With HSE06 with spin-orbit coupling, we obtain for SnP<sub>2</sub>Se<sub>6</sub> (R3, #146) an excess of the least direct gap over the band gap with spin-orbit coupling in HSE06 of 0.09 eV, a valley splitting of the valence edge in HSE06 of 31 meV and a share of Rashba's pattern in the conduction edge's spins in HSE06 of 17 %.